Simulation summary

Q: What does r²SCAN give for güggenite (MgCu2O3) (under +2.25% shear between [001] and [010])?
A: The DOS near E_F (about ±0.4 eV) is 0.350 states/eV per atom, the E_strained − E_unstrained is 0.610 meV atom⁻¹ and the tangential stress is 0.868 GPa.